First-principles data

low-density amorphous structure of InGaZnO4 at 4.75 grams per cubic centimetre, O atom (bonded to 1 In, 1 Ga and 1 Zn; 3.20 Å from the defect) at interstitial H (charge +1; as a hydroxyl; nearest metals Ga at 2.5 Å, Ga at 2.5 Å, Zn at 2.6 Å, In at 2.9 Å and In at 3.2 Å) by HSE06 on r²SCAN geometries (remark: such values missed their lab check; a learned potential made the glass; the structure isn't a minimum in HSE06) => ¹⁷O QCC (C_Q) 4.77 MHz
gas-phase oxidative addition Ir(EtCp) + NH3 → IrH(EtCp)(NH2) by PBE0-D3(BJ)//ωB97X-D3(BJ) (remark: the same calculation in ωB97M-V missed its lab check on activation energies; strong spin-orbit coupling is left out) => Δ‡H at 298 K (singlet PES, referenced to separated reactants) -84.3 kJ/mol
(111) surface of cubic bixbyite In2O3, initially clean, following adsorption of 1.7 HF nm⁻², removal of one surface atom as H2O(g), surface unit cell of 1.78 nm² by RPBE//r²SCAN+rVV10 (remark: not checked against measurements; an upper bound) => lowest-energy removal cost among the sites examined, any ligands taken off the surface 1.88 eV
ferroelectric lithium niobate, Ru on the Nb site (Ru_Nb) by r2SCAN => Bader charge on Ru for defect charge state q = +3 2.53 e, Bader charge on Ru for defect charge state q = +2 2.42 e, Bader charge on Ru for defect charge state q = +1 2.30 e, Bader charge on Ru for defect charge state q = 0 2.18 e, Bader charge on Ru for defect charge state q = -1 1.95 e, Bader charge on Ru for defect charge state q = -2 1.71 e
gas-phase dissociative electron attachment e⁻ + Hf(NMe2)(OH) → Hf(OH)⁻ + NMe2 by B2GP-PLYP-D3(BJ)//ωB97X-D3(BJ) (remark: not checked against measurements) => minimum energy thermochemically required for the reaction at 0 K 4.16 eV
zircon-type hafnium silicate, O vacancy (V_O), charge -1, spin 1/2, about Cs symmetry, nucleus: Si with 4 O at 1.59 to 1.64 Å, 3.16 Å from the atom with the most spin by HSE06 (remark: this charge is never the stable one; the isotropic part lacks core polarization) => isotropic hyperfine interaction with the ²⁹Si nucleus -25.6 MHz, ²⁹Si anisotropic HFCC A_aniso (A∥ = A_iso + 2A_aniso) -1.81 MHz
rock-salt Al0.83Sc0.17N doped with 12.5 at.% Lu (cation basis), relaxed lattice parameters and positions (zero stress), one Al34Sc8Lu6N48 SQS, no configurational averaging by LDA (remark: the same calculation in r2SCAN+rVV10 missed its lab check) => energy referenced to the wurtzite polymorph 96.6 meV per formula unit
bare (-111) surface of monoclinic HfO2, surface Hf atom (bonded to 6 O, and to C of the adsorbate; 0.9 Å below the adsorbate-free surface's top heavy atom) beside intact adsorbed AlMe2Cl, θ = 0.76 nm⁻² by HSE06 ΔSCF on r²SCAN+rVV10 geometries (remark: its lab check passed, but had no case like this; its calibration, in a metal, may not carry over; less sure for a transition metal in a compound) => Hf 4f7/2 XPS binding energy referred to the vacuum level of the surface before adsorption and calibrated to a single measured peak 21.76 eV
4H-SiC(0001) with H on all other sites, reaction C2H4(g) → C2H4* (addition to dangling bonds; one C atom bonds to the bare site) at a bare Si atom, with an H-terminated Si neighbour, 0.98 nm² supercell by rev-vdW-DF2//r²SCAN+rVV10 (remark: not checked against measurements) => energy of adsorption before reaction, with negative values for bound states -0.20 eV, reaction energy with the separated reactants as the zero of energy, to the product -0.83 eV
gas-phase NH2⁺ formation via e⁻ + GeF(NH2)3 → GeF(NH2)2 + NH2⁺ + 2e⁻ by r²SCAN-D4//ωB97X-D3(BJ) (remark: not checked against measurements) => minimum energy thermochemically required for the reaction at 0 K 14.59 eV
N solute at the bcc Mo Σ3 (110) twist boundary, interstitial dopant, areal concentration 2.37×10¹⁸ m⁻² by r2SCAN => d_min(N-Mo) 2.02 Å, net Bader charge of the N solute atom -1.55 e, grain boundary expansion relative to the clean boundary, measured along the boundary normal 0.11 Å
H-containing amorphous SiBCN (8 at.% H, simulated as Si28B24N54C8H10), one Ar atom, at rest in the deepest energy well of a single cell, centered 3.04 Å from the closest atom of the undisturbed matrix, with a closest contact of 3.03 Å between Ar and H by r²SCAN+rVV10 (remark: the glass is a bond-switching model) => Ar Bader charge -0.02 e, displacement of the most displaced atom of the amorphous host 0.01 Å, glass strain energy 0.00 eV